First-principles data

Compound; Space group; Method; Mean atomic volume [Å3/atom]
Zn2IrLa2; C2/m; DFT (r2SCAN); 23.8
Al6ZnPd5; P2/m; DFT (r2SCAN); 14.3
HfZr2Sb3; Cmcm; DFT (r2SCAN); 23.5
Ga5AgSe8; P-42m; r2SCAN+rVV10; 24.5
NiFrPS4; I4/mcm; r2SCAN+rVV10; 31.2
Mn9Ta2Zr; R-3m; DFT (r2SCAN); 14.7
Na2MgZr2Se6; C2/m; r2SCAN+rVV10; 24.5
RhCrGaO6; P42nm; DFT (r2SCAN); 9.9
LiBaBiSe3; P21/m; r2SCAN+rVV10; 28.4
SnYRbCl6; P312; r2SCAN+rVV10; 33.3
PdLiO2; P-1; DFT (r2SCAN); 10.4
RhTl3O6; R-3; DFT (r2SCAN); 13.9
K3Se2S; P-62m; r2SCAN+rVV10; 32.4
La3Pt2Si2N3; I4/mmm; DFT (r2SCAN); 17.2
CrCo5Al6; Cmmm; DFT (r2SCAN); 11.8
CuPd6La2; C2/m; DFT (r2SCAN); 18.7
InZn4Au3La2; P-4m2; DFT (r2SCAN); 21.1
BaCoN3; Cmcm; DFT (r2SCAN); 14.9
Ag3AcF8; Cm; DFT (r2SCAN); 16.8
Pt4PdNi5; P4/mmm; DFT (r2SCAN); 13.1
Ga2ZnLa; Cmcm; DFT (r2SCAN); 20.9
InRu6La12; Im-3; DFT (r2SCAN); 29.0
IrPd5; Cmmm; DFT (r2SCAN); 14.8
CaMg2In2; I4/mmm; DFT (r2SCAN); 26.5
NbV3Se2S6; Pmm2; r2SCAN+rVV10; 19.1
AlPt2Pd3; Cmmm; DFT (r2SCAN); 14.7
Tl5Se2I; I4/mcm; r2SCAN+rVV10; 31.8
Au2IrCa6; P21/c; DFT (r2SCAN); 30.2
TaW14Mo; Cmmm; DFT (r2SCAN); 16.0
La3CdFe4O12; Pm; r2SCAN+U; 11.8
Au2Si; Pna21; DFT (r2SCAN); 18.4
Rb2NaOBr; P4/mmm; r2SCAN+rVV10; 27.6